Ca2Fe3O7 (P-1)
functional: r2SCAN+U
maximum magnetic moment on an individual atom: 3.89 μB
μ_0M_s: 0.00 T
min(E_non-FM) − EFM: -56 meV per magnetic atom

NaAlS2 (Pna21, #33)
functional: HSE06 hybrid DFT
calculated band gap: 4.76 eV

Hg2As2PBr (C2/c, #15)
functional: DD-RSH-CAM with spin-orbit coupling
calculated DD-RSH-CAM minimum direct gap minus fundamental gap: 0.53 eV

K2BaFeS4 (C2, #5)
functional: r2SCAN meta-GGA
calculated band gap: 0.29 eV

Li2Fe3O5 (P1, #1)
functional: r2SCAN+U
maximum magnetic moment on an individual atom: 3.99 μB
min(E_non-FM) − EFM: -22 meV per magnetic atom

Fe4Cr2O9 (Cc, #9)
functional: r2SCAN+U
calculated band gap: 2.13 eV

NaCuTe (113) surface (P4/nmm, #129)
functional: r2SCAN meta-GGA
remark: perhaps lowered by a distortion
surface formation energy: 0.27 J/m2

Na3AlF6 (sodium hexafluoroaluminate) (P21/c, #14)
functional: r2SCAN meta-GGA
ρ: 3.02 g cm⁻³
formation energy ΔEcp relative to the most competing phases: -34 meV per atom
E_coh: 4.61 eV per atom
experiment: density 2900 kg/m³ (cryolite, 298 K)

PbO (lead(II) oxide) (Pmn21, #31)
functional: optB86b-vdW
total magnetic moment per atom: 0.00 Bohr magnetons per atom

Cs2FeCl4 (Pnma, #62)
functional: r2SCAN+rVV10
shear modulus of elasticity: 8 GPa
elastic modulus (E): 20 GPa

MgIn2Se2S2 (R-3m, #166)
functional: r2SCAN meta-GGA
ρ: 4.29 g cm⁻³
E_coh: 3.49 eV per atom

GeIr2Se4 (C2/m, #12)
functional: r2SCAN meta-GGA
enthalpy of formation: -0.22 eV per atom

CsFe2(PO4)2 (Pmc21, #26)
functional: r2SCAN meta-GGA
enthalpy of formation: -2.15 eV per atom

NaLuHgF6 (P3, #143)
functional: PBE0
calculated band gap: 6.07 eV

Li2Fe2MoO5 (P-1, #2)
functional: r2SCAN+U
total magnetic moment per atom: 0.00 Bohr magnetons per atom

LiYZrO4 (Pbcm, #57)
functional: r2SCAN meta-GGA
ρ: 4.59 g cm⁻³
formation energy ΔEcp relative to the most competing phases: 78 meV per atom
E_coh: 6.64 eV per atom

Gd6GaSn (Fm-3m)
functional: r2SCAN meta-GGA
atomic volume: 28.0 Å^3/atom

LiEuSb (Pnma, #62)
functional: r2SCAN meta-GGA
enthalpy of formation: -1.11 eV per atom

FeF2 (iron(II) fluoride) (P2/m, #10)
functional: r2SCAN+U+rVV10
enthalpy of formation: -2.48 eV per atom
experiment: FeF2 (P42/mnm): formation enthalpy -711.3 kJ/mol, or -2.457 eV/atom (298 K)

CsFeCl3F (Pmma, #51)
functional: r2SCAN+U
ρ: 3.46 g cm⁻³

NiHf(BO3)2 (R-3, #148)
functional: DFT (PBE)
maximum magnetic moment on an individual atom: 1.61 μB
μ_0M_s: 0.00 T
min(E_non-FM) − EFM: -4 meV per magnetic atom

Li3Ge (P63/mmc)
functional: DFT (PBE)
ρ: 2.27 g cm⁻³
formation energy ΔEcp relative to the most competing phases: 85 meV per atom
E_coh: 2.41 eV per atom
electronic DOS g(EF): 0.50 per eV per atom

Mn2C (Pnnm, #58)
functional: r2SCAN meta-GGA
maximum magnetic moment on an individual atom: 2.55 μB
μ_0M_s: 1.95 T
magnitude of the spin polarization at the Fermi level: 13 %

CsFeO2 (P212121)
functional: r2SCAN meta-GGA
atomic volume: 18.5 Å^3/atom